Simulation summary

According to HSE06 hybrid DFT, NaLi<sub>2</sub>AcP<sub>2</sub> (space group #164) has a volume of 20.1 Å³/atom.

At the DFT (PBEsol) level, LiNbIrAl (space group #111) (biaxial ε<sub>∥</sub> = -0.8%, (100) plane) shows a volume of 14.4 Å³/atom.